DFT results

[r²SCAN] C1 Li1 Zn1 (space group P3̄m1): calculated density = 3.51 g/cm3, formation energy ΔEcp relative to the most competing phases = 68 meV atom⁻¹, cohesive energy = 3.63 eV/atom, Fermi-level density of states = 0.29 per eV per atom
[r²SCAN] As1 B6 P5 (space group C222): calculated density = 3.40 g/cm3, formation energy ΔEcp relative to the most competing phases = 11 meV atom⁻¹, cohesive energy = 5.16 eV/atom
[r2SCAN+rVV10] Cd3 Te4 Zn1 (space group Pmn2₁): calculated density = 5.77 g/cm3, formation energy ΔEcp relative to the most competing phases = 6 meV atom⁻¹, cohesive energy = 2.48 eV/atom
[r²SCAN] Cu1 Ni1 Pt2 (space group P4/mmm): calculated density = 16.00 g/cm3, formation energy ΔEcp relative to the most competing phases = 24 meV atom⁻¹, cohesive energy = 5.11 eV/atom, Fermi-level density of states = 0.68 per eV per atom
[r2SCAN+rVV10] B13 Li3 N13 (space group Pm): calculated density = 2.22 g/cm3, formation energy ΔEcp relative to the most competing phases = 21 meV atom⁻¹, Fermi-level density of states = 0.04 per eV per atom
[r2SCAN+rVV10] Ag3SF (space group P1): calculated density = 7.62 g/cm3, formation energy ΔEcp relative to the most competing phases = -17 meV atom⁻¹, cohesive energy = 3.27 eV/atom
[r²SCAN] La9 O26 Si6 (space group P3): calculated density = 5.16 g/cm3, formation energy ΔEcp relative to the most competing phases = 34 meV atom⁻¹, cohesive energy = 6.83 eV/atom
[r²SCAN] Ca9 O9 W2 (space group I4/mmm): calculated density = 5.15 g/cm3, formation energy ΔEcp relative to the most competing phases = 124 meV atom⁻¹, cohesive energy = 5.79 eV/atom, Fermi-level density of states = 0.10 per eV per atom
[r²SCAN] Al24 Ge4 O48 Tc1 Zr1 (space group P2): calculated density = 3.99 g/cm3, formation energy ΔEcp relative to the most competing phases = 36 meV atom⁻¹, cohesive energy = 6.21 eV/atom
[r2SCAN+U] Y17FeMo6O36 (space group P1): calculated density = 5.36 g/cm3, formation energy ΔEcp relative to the most competing phases = 15 meV atom⁻¹
[r²SCAN] Al1 Bi1 O6 Pb1 Ti1 (space group R3m): calculated density = 8.13 g/cm3, formation energy ΔEcp relative to the most competing phases = 42 meV atom⁻¹, cohesive energy = 5.43 eV/atom
[r²SCAN] Cl38 F1 H1 K8 Pb1 Sn7 Sr8 (space group P1): calculated density = 3.27 g/cm3, formation energy ΔEcp relative to the most competing phases = 34 meV atom⁻¹, cohesive energy = 3.62 eV/atom
[r2SCAN+rVV10] Br1 Cd1 P1 Zn1 (space group Pna2₁): calculated density = 4.60 g/cm3, formation energy ΔEcp relative to the most competing phases = 45 meV atom⁻¹, cohesive energy = 2.50 eV/atom
[r2SCAN+rVV10] Cu3 I1 Te3 (space group P4̄2₁m), spin-unpolarized: calculated density = 6.36 g/cm3, cohesive energy = 3.07 eV/atom, Fermi-level density of states = 0.485 per eV per atom
[r²SCAN] Be1 O4 Rb2 Si1 (space group F4̄3m): calculated density = 4.20 g/cm3, formation energy ΔEcp relative to the most competing phases = -11 meV atom⁻¹, cohesive energy = 5.29 eV/atom
[r²SCAN] cubic rubidium copper trifluoride: calculated density = 5.06 g/cm3, cohesive energy = 3.80 eV/atom, Fermi-level density of states = 0.20 per eV per atom
[r²SCAN] Ag1 Cu1 I2 (space group I4̄2d): calculated density = 5.67 g/cm3, formation energy ΔEcp relative to the most competing phases = 16 meV atom⁻¹, cohesive energy = 2.57 eV/atom
[r2SCAN+U] Ba4 Hf1 Mg2 Mn1 Mo2 O18 Sr2 (space group Immm): calculated density = 6.31 g/cm3
[r2SCAN+rVV10] CsInSe2 (space group P2/m), no spin: calculated density = 4.68 g/cm3, cohesive energy = 3.21 eV/atom
[r2SCAN+rVV10] MgCoSc2SbI4 (space group P3m1): calculated density = 4.99 g/cm3, formation energy ΔEcp relative to the most competing phases = 24 meV atom⁻¹, cohesive energy = 3.73 eV/atom
[r2SCAN+rVV10] Bi6 La12 Pd1 Se5 (space group C2/m): calculated density = 7.37 g/cm3, formation energy ΔEcp relative to the most competing phases = 43 meV atom⁻¹, cohesive energy = 5.12 eV/atom, Fermi-level density of states = 0.53 per eV per atom
[r²SCAN] Hf4 N7 Rb1 Zr2 (space group R3̄m): calculated density = 9.91 g/cm3, formation energy ΔEcp relative to the most competing phases = 36 meV atom⁻¹, cohesive energy = 6.83 eV/atom, Fermi-level density of states = 0.23 per eV per atom
[BEEF-vdW] Er6 Pd2 Si1 (space group P6̄2m): calculated density = 9.33 g/cm3, Fermi-level density of states = 0.84 per eV per atom
[r²SCAN] Sr2ScAlO5 (space group Ima2): calculated density = 4.39 g/cm3, formation energy ΔEcp relative to the most competing phases = -9 meV atom⁻¹, cohesive energy = 6.23 eV/atom